r2SCAN molecular dynamics predicts that the recoil ejection of Zn from the surface of bare wurtzite ZnO(10-10) (kick along the outward normal to the Zn atom, which has 4 Zn-O bonds to the surface and lies 0.84 Å below the highest atom, 1.34 nm² cell at 0 K, one trajectory after a recoil of 14.72 eV) has a Zn kinetic energy perpendicular to the surface at 67.01 fs of 4.67 eV, a Zn kinetic energy perpendicular to the surface at 79.61 fs of 3.47 eV, a Zn kinetic energy perpendicular to the surface at 97.02 fs of 2.28 eV, a Zn kinetic energy perpendicular to the surface at 118.01 fs of 1.91 eV, a Zn kinetic energy perpendicular to the surface at 140.33 fs of 1.88 eV and a Zn kinetic energy perpendicular to the surface at 161.32 fs of 1.76 eV.